Computed values

Formula; Symmetry; Method; Permittivity at 633 nm (ε1); Permittivity at 633 nm (ε2)
La2MgZn3In4; P-4m2; DFT (r2SCAN); -1.8; 22